## anti-Ruddlesden–Popper Ba4As2O [I4/mmm]
r²SCAN+rVV10 results
electrons per atom (filled shells, Ba 5p): 5.9
band centre from the valence band top (filled shells, Ba 5p): -13.18 eV
electrons per atom (filled shells, As 4s): 1.8
band centre from the valence band top (filled shells, As 4s): -8.83 eV
electrons per atom (filled shells, As 4p): 4.9
band centre from the valence band top (filled shells, As 4p): -0.87 eV

## parkerite-type Bi2Rh3S2
r²SCAN results
electrons per atom (filled shells, S 3p): 4.4
band centre from the Fermi level (filled shells, S 3p): -4.30 eV